hexagonal Ti$_{4}$AlC$_{3}$ in P6$_{3}$/mmc, #194, neutral V$_{\mathrm{Al}}$ by r2SCAN -> ΔM$_{tot}$ per vacancy 0.00 μB
monoclinic La$_{5}$Ir$_{2}$O$_{12}$ in C2/m, #12, neutral V$_{\mathrm{O}}$ by r2SCAN -> ΔM$_{tot}$ per vacancy 0.00 μB
tetragonal LiScTiO$_{4}$ in P4$_{1}$22, #91, neutral V$_{\mathrm{O}}$ by r2SCAN -> ΔM$_{tot}$ per vacancy 0.00 μB
hexagonal NiWN$_{2}$ in P6$_{3}$/mmc, #194, neutral V$_{\mathrm{N}}$ by r2SCAN -> ΔM$_{tot}$ per vacancy 0.74 μB
rhombohedral NaBa$_{7}$Bi$_{3}$Se$_{3}$ in R3, #146, neutral V$_{\mathrm{Se}}$ by r2SCAN -> ΔM$_{tot}$ per vacancy 0.00 μB
triclinic CaMg$_{15}$Ge$_{16}$AsN$_{31}$ in P1, #1, neutral V$_{\mathrm{Ge}}$ by r²SCANh -> ΔM$_{tot}$ per vacancy 0.00 μB
tetragonal Ti$_{6}$Ni$_{17}$Si$_{7}$ in I4mm, #107, neutral V$_{\mathrm{Ni}}$ by r2SCAN -> ΔM$_{tot}$ per vacancy 0.00 μB
cubic AlTi$_{3}$N$_{4}$ in Pm$\bar{3}$m, #221, neutral V$_{\mathrm{N}}$ by r2SCAN -> ΔM$_{tot}$ per vacancy 0.00 μB
tetragonal Ti$_{6}$RhGa in P4/mmm, #123, neutral V$_{\mathrm{Ga}}$ by r2SCAN -> ΔM$_{tot}$ per vacancy 2.62 μB
orthorhombic Th$_{2}$Ta$_{2}$O$_{9}$ in C222$_{1}$, #20, neutral V$_{\mathrm{O}}$ by r2SCAN -> ΔM$_{tot}$ per vacancy 0.00 μB
rhombohedral KMoO$_{2}$ in R$\bar{3}$m, #166, neutral V$_{\mathrm{Mo}}$ by r²SCAN+U -> ΔM$_{tot}$ per vacancy 0.00 μB
monoclinic BiAuO$_{2}$ in P2$_{1}$/m, #11, neutral V$_{\mathrm{Bi}}$ by r2SCAN -> ΔM$_{tot}$ per vacancy 0.00 μB
cubic Ca$_{3}$VO$_{4}$ in Pm$\bar{3}$m, #221, neutral Vac$_{\mathrm{V}}$ by r²SCAN+U -> ΔM$_{tot}$ per vacancy 1 μB
tetragonal Hf$_{4}$AgHg in P4/mmm, #123, neutral V$_{\mathrm{Hg}}$ by r²SCAN+rVV10 -> ΔM$_{tot}$ per vacancy 0.00 μB
rhombohedral BiScO$_{3}$ in R3c, #161, neutral V$_{\mathrm{O}}$ by r2SCAN -> ΔM$_{tot}$ per vacancy 0.00 μB
Na3Mg2NbO6 in C2/m, neutral Nb vacancy by r2SCAN -> ΔM$_{tot}$ per vacancy 5 μB
rhombohedral La$_{2}$WReN$_{6}$ in R$\bar{3}$, #148, neutral V$_{\mathrm{N}}$ by r2SCAN -> ΔM$_{tot}$ per vacancy 0.00 μB
triclinic V$_{8}$O$_{15}$ in P$\bar{1}$, #2, neutral Vac$_{\mathrm{O}}$ by r2SCAN -> ΔM$_{tot}$ per vacancy 2 μB
YInS2 in P63/mmc, neutral S vacancy by r²SCAN+rVV10 -> ΔM$_{tot}$ per vacancy 0.00 μB
rhombohedral Ca$_{4}$Al$_{2}$Sb$_{2}$Te$_{3}$ in R$\bar{3}$m, #166, neutral V$_{\mathrm{Te}}$ by r²SCAN+rVV10 -> ΔM$_{tot}$ per vacancy 0.00 μB
tetragonal Ba$_{2}$ZnN$_{2}$ in I4/mmm, #139, neutral V$_{\mathrm{N}}$ by r2SCAN -> ΔM$_{tot}$ per vacancy 0.00 μB
monoclinic In$_{3}$BiSe in P2$_{1}$/m, #11, neutral V$_{\mathrm{In}}$ by r²SCAN+rVV10 -> ΔM$_{tot}$ per vacancy 0.00 μB
delafossite AgAlO$_{2}$ in R$\bar{3}$m, #166, neutral V$_{\mathrm{O}}$ by HSE06 -> ΔM$_{tot}$ per vacancy 0.00 μB
orthorhombic ScTi$_{4}$N$_{5}$ in Immm, #71, neutral V$_{\mathrm{N}}$ by r2SCAN -> ΔM$_{tot}$ per vacancy 0.00 μB
hexagonal BaPtSb in P$\bar{6}$m2, #187, neutral V$_{\mathrm{Ba}}$ by r2SCAN -> ΔM$_{tot}$ per vacancy 0.00 μB
tetragonal FeNi$_{2}$Rh in P4/mmm, #123, neutral V$_{\mathrm{Fe}}$ by r2SCAN -> ΔM$_{tot}$ per vacancy -2.85 μB